Calculated properties

[DD-RSH-CAM] alpha-MoO₃ [Pnma, No. 62], fluorine-on-oxygen substitution (F_O), 4c lattice site at (0.09, 0.25, 0.52) in reduced coordinates (remark: further charges may be stable): luminescence band width at 300 K for capture of a hole by the defect with charge 0 = 0.62 eV
[r2SCAN with HSE06 band edges] monoclinic HfKS₂F [P2₁/m, No. 11], vanadium-on-hafnium substitution: luminescence band width at 300 K for capture of a hole by the defect with charge -1 = 0.46 eV
[r2SCAN+rVV10 with HSE06 band edges] NiAs-type MgTe [P6₃/mmc, No. 194], cobalt-on-magnesium substitution (Co_Mg): luminescence band width at 300 K for capture of a hole by the defect with charge -1 = 0.28 eV
[r2SCAN with HSE06 band edges] V2WO8 [Cm], interstitial V (remark: further charges may be stable): luminescence band width at 300 K for capture of a hole by the defect with charge +4 = 0.66 eV
[r2SCAN with HSE06 band edges] La3AgSiSe7 [P63], Se on Si's site: luminescence band width at 300 K for capture of a hole by the defect with charge -1 = 0.41 eV
[r2SCAN with HSE06 band edges] tetragonal TiMg₃SrN₄ [I4₁/a, No. 88], carbon-on-nitrogen substitution (C_N), 16f (0.08, 0.08, 0.69): 300 K emission peak width (FWHM) for capture of a CBM electron by the 0 charge state = 0.50 eV
[r2SCAN with HSE06 band edges] ZnBeSe2 [I-42d], Se vacancy (remark: further charges may be stable): 300 K emission peak width (FWHM) for capture of a CBM electron by the +2 charge state = 0.49 eV
[r2SCAN with HSE06 band edges] double perovskite YBa₂SbO₆, nitrogen-on-oxygen substitution (N_O): 300 K emission peak width (FWHM) for capture of a CBM electron by the 0 charge state = 0.64 eV
[r2SCAN with HSE06 band edges] LiVO2(TeO3) [P212121], Mg on Li's site: luminescence band width at 300 K for capture of a hole by the defect with charge 0 = 0.65 eV
[r2SCAN+rVV10 with HSE06 band edges] antifluorite Na₂Se [Fm3̄m, No. 225], arsenic-on-selenium substitution (As_Se): luminescence band width at 300 K for capture of a hole by the defect with charge -1 = 0.39 eV
[r2SCAN+rVV10 with HSE06 band edges] monoclinic Bi₃AcS₆ [P2₁/m, No. 11], manganese-on-bismuth substitution (Mn_Bi), at (0.34, 0.25, 0.9) on a 2e lattice site: 300 K emission peak width (FWHM) for capture of a CBM electron by the 0 charge state = 0.39 eV
[r2SCAN+rVV10 with HSE06 band edges] Al2SbAs [I-42d], As on Al's site: 300 K emission peak width (FWHM) for capture of a CBM electron by the +1 charge state = 0.22 eV
[r2SCAN with HSE06 band edges] orthorhombic AlYO₃ [Pnma, No. 62], fluorine-on-oxygen substitution (F_O), Wyckoff position 8d at (0.21, 0.54, 0.71): luminescence band width at 300 K for capture of a hole by the defect with charge 0 = 0.67 eV
[r2SCAN with HSE06 band edges] rhombohedral IrF₃ [R3̄c, No. 167], sulfur-on-fluorine substitution (S_F): luminescence band width at 300 K for capture of a hole by the defect with charge -1 = 0.25 eV
[r2SCAN+rVV10 with HSE06 band edges] orthorhombic CH₁₀AlFN₂O₆P₂ [Cmcm, No. 63], magnesium-on-aluminum substitution (Mg_Al) (remark: further charges may be stable): 300 K emission peak width (FWHM) for capture of a CBM electron by the 0 charge state = 0.96 eV
[r2SCAN+rVV10 with HSE06 band edges] monoclinic BiHSe₂O₆ [Cc, No. 9], tin-on-bismuth substitution (Sn_Bi): 300 K emission peak width (FWHM) for capture of a CBM electron by the 0 charge state = 0.70 eV